We ran HSE06 on lead strontium hafnium oxide (PbSrHf$_2$O$_6$) (No. 99) (same cell size and shape as PbSrTi$_2$O$_6$) and found that its computed energy gap is 4.89 eV.

When Rb2MoO4 (C2/m) (+0.75% uniaxial strain along [100]) is calculated with GLLB-SC, the computed energy gap is 6.94 eV.

When SnSTe (No. 156) (P = 2 GPa) is calculated with r2SCAN+rVV10, the computed energy gap is 0.00 eV.

We ran HSE06@PBE on sodium silver tantalum oxide (NaAgTa$_2$O$_6$) (No. 146) (P = 2 GPa) and found that its computed energy gap is 3.94 eV.

We ran PBE on TaVN2 (P3m1) (at 4.5 GPa) and found that its computed energy gap is 0.00 eV.

We ran LDA (VWN) on ordered InTe$_{0.25}$Se$_{0.25}$S$_{0.5}$ (P3m1, trigonal) (remark: doubtful: the gap is so narrow that the bands may be crossed or inverted) and found that its computed energy gap is 0.11 eV.

We ran HSE06@PBE on theta-Al$_2$O$_3$ (uniaxial [001] strain of -1%) and found that its computed energy gap is 6.55 eV. Experiment gives unstrained Al2O3 (θ, C2/m) a band gap of 7.4 eV.

When wurtzite CdSe (No. 186) (biaxially strained by -1.6% in the (11-20) plane) is calculated with PBE+D3(BJ), the computed energy gap is 0.60 eV. In the lab, unstrained CdSe (hexagonal, P63mc) shows a band gap of 1.7 eV.

When Rb2MnF6 (Fm-3m) (+1.6% biaxial strain in the (111) plane) is calculated with r2SCAN, the computed energy gap is 3.55 eV.

When tantalum niobium chromium nitride (Ta$_3$NbCr$_2$N$_6$) (No. 6) (spin-unpolarized) is calculated with vdW-DF-C09, the computed energy gap is 0.00 eV.

When tantalum niobium nitride (TaNb$_3$N$_4$) (No. 42) is calculated with r2SCAN, the computed energy gap is 0.00 eV.

When Ba2NiWSe6 (Fm-3m) is calculated with revPBE, the computed energy gap is 0.00 eV.